DFT (r2SCAN) gives the (0001) face of TaRu3 [R-3m, no. 166] (8.8 Å thin film) an E_vac − EF of 4.6 eV.
hybrid DFT (HSE06) gives Ir2HgO6 [P-31m, no. 162] a largest single-site spin moment (m_max) of 1.039 Bohr magnetons.
hybrid DFT (HSE06) gives the (10-10) face of D019 WIr3 (9.5 Å thin film) a computed bandgap of 0.0 eV.
PBEsol+DMFT gives MnFe6Al5 [Cmmm, no. 65] a max. long-lived d moment (PM state) of 2.304 Bohr magnetons, a max. instantaneous d moment of 2.784 Bohr magnetons and a m*/m_band of 2.386.
HISS predicts that a substitutional Li impurity at the Zn site (Li(Zn)) in Pt9CuZn2 [P4/mmm, no. 123] (1 of 8 replaced) has a density of electronic states g(E) within roughly 0.4 eV on either side of the Fermi level of 0.564 states/eV per atom.
DFT (LDA) gives ZnGa2Po3Te [Cm, no. 8] (remark: doubtful: it includes the strain energy of another functional's geometry) an excess enthalpy over a mechanical mixture of Fmm2 ZnGa2Po4 and Fmm2 ZnGa2Te4 of 1.520 meV/atom.
When bulk LuFeO3 (orthorhombic perovskite, Pnma) is measured, the optical gap is 2.06 eV (powder, direct-transition Tauc fit, UV-vis absorbance). hybrid DFT (HSE06) predicts that the (100) surface of orthorhombic LuFeO3 [Pnma] (8.3 Å film) has a computed bandgap of 2.4 eV.
PET-OMat-S (machine-learned potential) gives a neutral Pt vacancy (V(Pt)) (site 5 of 5) in WPt14Pd [P4/mmm, no. 123] (supercell size: 32 atoms, reference: pure elements) an E_f of 1.1 eV.
DFT (r2SCAN) gives the (11-20) face of CaHSBr [P63mc, no. 186] (8.7 Å thin film) an E_vac − E_CBM of 1.9 eV.
PET-MAD-S 1.6+D3(BJ) (machine-learned potential) predicts that CdZnSi2As4 [I-4, no. 82] has a bulk modulus B of 70 GPa.
DFT (PBEsol) gives the (11-20) face of CuO2Br [R-3m, no. 166] (4.7 Å thin film) a γ_surf of 0.5 J m⁻².
DFT (PBEsol) predicts that a neutral Cu antisite on the Mg site (Cu(Mg)) in MgCuP [F-43m, no. 216] (24-atom supercell) (remark: doubtful) has a total magnetization of the cell of 0.231 Bohr magnetons and a largest single-site spin moment (m_max) of 0.015 Bohr magnetons.